At the r²SCAN molecular dynamics level, the recoil ejection of F from the surface of Si(100)-(2×1), with one H on each dimer atom, then modified (added HF: 1.7 per nm²) (kick along the outward normal to the F atom, which has 1 F-Si bond to the surface and lies 0.13 Å below the highest atom, 1.18 nm² cell at 0 K) (remark: this method missed its lab check on differences between elements' cohesive energies) shows a recoil energy threshold of 7.68 eV and a threshold recoil energy as a multiple of the removal energy without relaxation of 1.22.

At the r²SCAN+rVV10 level, a free-standing (100) slab of monoclinic (P21/c) Hf0.5Zr0.5O2 with 6 cation layers (layer-by-layer Hf/Zr alternation, 1 O per surface exchanged for Cl (2 Cl per O) in a 27 Å² cell) (remark: not checked against measurements) shows a mean bond distance for surface chlorine with 1 nearest-neighbour cation of 2.41 Å, an average Bader charge of surface Cl bonded to 1 cation of -0.62 e, a ⟨M–Cl⟩ bond length of 2-coordinated surface Cl atoms of 2.54 Å, a mean Bader charge q_B of μ_2-Cl at the surface of -0.63 e, a ⟨M–O⟩ bond length of 2-coordinated surface O atoms of 1.93 Å and a mean Bader charge q_B of μ_2-O at the surface of -1.16 e.

At the rev-vdW-DF2 level, 2L MoSSe (SeMoS–SMoSe, AbA BcB stacking) (bottom-up stacking notation, uppercase anions, clamped-ion calculation with symmetric dual-gate doping and 300 K carriers, vacuum potentials extrapolated to the plane halfway between the outermost atoms and taken as top minus bottom) (remark: the same calculation in r2SCAN+rVV10 missed its lab check) shows an electrostatic potential step at n_e = 3×10¹³ cm⁻² of -28.0 mV.

According to LDA, monoclinic HfO2 (P21/c) (polar-phase (001) in-plane lattice, ε_∥ = +3%, this phase in its lowest-energy epitaxial orientation) (remark: not checked against measurements) has a short lattice constant of the pseudocubic cell of 5.030 Å, an intermediate pseudocubic lattice constant of 5.127 Å and a pseudocubic long-axis length of 5.338 Å.

At the scalar-relativistic MP2 level, a free pair of neutral yttrium and cadmium atoms (lowest potential curve found, separated-atom asymptote set to zero) (remark: not checked against measurements) shows a pair interaction energy at an interatomic distance of 0.45 Å of 3736.4 eV, a pair interaction energy at an interatomic distance of 0.5 Å of 2725.8 eV, a pair interaction energy at an interatomic distance of 0.6 Å of 1564.6 eV, a pair interaction energy at an interatomic distance of 0.7 Å of 940.5 eV, a pair interaction energy at an interatomic distance of 0.8 Å of 563.5 eV and a pair interaction energy at an interatomic distance of 0.9 Å of 341.7 eV.

At the ωB97M-V/SMD//B3LYP-D4 level, the aqueous cleavage of the Ge-Si bond of GeH(GeH3)(SiH3)-SiH3 (a cluster model of SiGe) by HF2⁻ (3 further explicit waters, etchant at 1 mol/L, direct path with no adduct) (remark: this method missed its lab check; the change with temperature is unreliable; ωB97M-V's barriers for Ge and SiGe are far above those from measured etch rates) shows a largest free energy barrier at 80 °C measured from the reactants or any preceding minimum of 176.0 kJ mol⁻¹ and a base-10 logarithm of the per-bond Eyring rate in s⁻¹ at 80 °C and an etchant concentration of 1 mol L⁻¹ of -13.2.

According to scalar-relativistic LDA, a free pair of neutral beryllium and germanium atoms (lowest state identified, spin-unrestricted SCF) (remark: unlike r2SCAN's) has a N_α − N_β at R = 1.1 Å of 0.00.

At the transition-state theory on ωB97M(2)//PBE0-D3(BJ) level, the gas-phase reaction Zr(NEtMe)4 → ZrH(NEtMe)3 + MeN=CHMe (remark: not checked against measurements; the saddle lies below the separated products) shows a base-10 logarithm of the high-pressure limiting rate constant (in s⁻¹) at 200 °C of -4.6, a base-10 logarithm of the high-pressure limiting rate constant (in s⁻¹) at 300 °C of -1.6 and a base-10 logarithm of the high-pressure limiting rate constant (in s⁻¹) at 400 °C of 0.6.

According to ωB97X-D3(BJ), gaseous TiCpBr (name: bromo(cyclopentadienyl)titanium) has a Ti Hirshfeld charge of 0.36 e, a cyclopentadienyl Hirshfeld charge q(Cp) of -0.07 e, a Br Hirshfeld charge of -0.28 e, a Hirshfeld N_α − N_β for the Ti atom of 1.81, a total Hirshfeld spin population of the C5H5 fragment of 0.17 and a Hirshfeld N_α − N_β for the Br atom of 0.03.

At the r2SCAN level, a Mg_i center in cubic carbon (Fd-3m) (defect charge of +2) shows a Mg–C distance to the 4 nearest C neighbors of 1.74 Å, a k_stretch(Mg–C) for the 4 nearest C atoms of 31.5 eV/Å², a 5th to 10th shortest Mg–C interatomic distance of 1.92 Å and a radial spring constant between magnesium and the 5th to 10th closest carbon atoms of 14.7 eV/Å².

At the r²SCAN+rVV10//rev-vdW-DF2 level, the reaction Co(Me-amd)2(g) + 2 SiH3N(CH3)2(g) → CoSi2(s) + 2 CH3NC(CH3)NCH2(g) + 2 CH3NCH2(g) + 5 H2(g) (Me-amd: N,N'-dimethylacetamidinate) (remark: this method missed its lab check, putting depositions too far uphill) shows a ZPE-uncorrected reaction energy (electronic energies only) of 3.65 eV, a free energy change of the reaction at 200 °C, 1 bar of each gas of -0.63 eV, a free energy change of the reaction at 300 °C, 1 bar of each gas of -1.35 eV and a free energy change of the reaction at 400 °C, 1 bar of each gas of -2.09 eV.

According to LDA, rutile TiO2 with 1 Si for Ti in 8 formula units ((110) film clamped to the lattice of MoO2, space group Cm, the ideal rutile cell's axes a ≤ b) (remark: not checked against measurements; for one orientation of the dopants) has an a-axis lattice constant of 4.674 Å, a lattice parameter b of 4.674 Å, a c of 2.758 Å, a formula unit volume V_fu of 30.07 Å^3 and a maximum deviation of the cell angles from 90° of 3.4 deg.